First-principles data

a-InGaZnO4 with OH coverage of 6.9 nm⁻², Al atom (in CH3Al; bonded to C, and to 3 O of the surface) of the adsorbed product of the step O-H* + O-AlMe2* → (O)2AlMe* + CH4 (earlier: AlMe3 monomer binds at O-H and loses Me as CH4), adsorbed at a surface density of 0.86 × 10¹⁴ per cm² / r2SCAN on r2SCAN+rVV10 geometries (remark: one small patch, and a learned potential made the glass; the surface is metastable, as it has a lower form; the product may have lower forms) / Bader atomic charge q(Al) in the electronic ground state 2.40 e / Bader atomic charge q(Al) in the core-hole final state, hole charge counted 2.71 e / ΔN_Bader of the adsorbate (core-hole state minus ground state, overestimates charge transfer) 0.39
Ir(111)-(2×2) with 0.25 ML of O in fcc sites, N atom (bonded to N and C) of intact adsorbed benzotriazole, adsorbed at a surface density of 0.98 × 10¹⁴ per cm² / r2SCAN on r2SCAN+rVV10 geometries / Bader atomic charge q(N) in the electronic ground state -0.55 e / Bader atomic charge q(N) in the core-hole final state, hole charge counted -0.75 e / ΔN_Bader of the adsorbate (core-hole state minus ground state, overestimates charge transfer) 0.76
GaAs (F-43m), recoiling As atom, bonded to 4 Ga, 144-atom cell at 0 K, kicked along [0.32 -0.48 1], 26° from pointing at a bonded neighbour, on a line that passes 1.1 Å from the Ga atom 2.2 Å ahead, one trajectory after a recoil of 17.2 eV / r2SCAN molecular dynamics / distance between the recoiling atom and its original site 677.38 fs into the recoil 1.72 Å / distance between the recoiling atom and its original site 1012.48 fs into the recoil 0.64 Å
amorphous SiO2 with 4.1×10¹⁴ OH/cm², reaction O-H* + Ru(cymene)(chd) → O-Ru(chd)(cymene·H)* (Ru(cymene)(chd) = (1,3-cyclohexadiene)(p-cymene)ruthenium) at a full inhibitor layer of acetic acid (bound by AcOH + OH* → C2H3O2* + H2O; 3.4 per nm²), less one molecule per cell,, A = 1.45 nm² per cell / ωB97M-V//r2SCAN+rVV10 (remark: not checked against measurements; an unconfirmed saddle; one patch of a glass that a learned potential made; the slab has a lower form) / ETS − E(separated reactants) 1.34 eV / activation energy from the adsorbed state 2.37 eV / transition-state energy difference between the inhibited and uninhibited surfaces (inhibited − uninhibited, each at its best site) 0.81 eV
m-HfO2, Ru interstitial, spin magnetic moments of 1 and 0 μB in charge states -1 and -2, respectively / HSE06 hybrid DFT (remark: one charge is never the lowest (negative U); such barriers missed their lab check, and real ones can be far lower) / classical e⁻ capture barrier (CCD curve crossing, q_initial = -1) 0.00 eV / Marcus activation energy for electron capture by the defect in charge state -1 0.00 eV
amorphous indium gallium zinc oxide with an atomic ratio of In:Ga:Zn = 1:3:2, O atom (neighbours Ga at 1.86 Å (which has 4 O), Ga at 1.88 Å (4 O), Ga at 2.20 Å (4 O); 2.91 Å from the defect) at an O vacancy holding one H (charge +1; as H on metal; the missing O was bonded to 1 In, 1 Ga and 1 Zn; nearest metals Zn at 1.7 Å, Ga at 2.0 Å, In at 2.6 Å, Ga at 3.1 Å and Ga at 3.2 Å) / r2SCAN meta-GGA (remark: such values missed their lab check; a learned potential made the glass) / ¹⁷O quadrupole coupling C_Q (eQV_zz/h) 4.28 MHz / quadrupolar asymmetry 0.57
H atom loss from gaseous H2Se to form SeH / r2SCAN-D4//ωB97X-D3(BJ) (remark: not checked against measurements) / 0 K bond dissociation energy 3.28 eV
CH3O on the (111) surface of rhodium precovered with 3.0 CH2CHCH2 species per nm², in-plane cell area 1.01 nm² / RPBE//rev-vdW-DF2 (remark: the same calculation in rev-vdW-DF2 missed its lab check on clean surfaces) / energy of formation from CH4(g), H2O(g) and H2(g) 2.10 eV / adsorption energy penalty vs. the clean surface (positive = weaker binding) 0.43 eV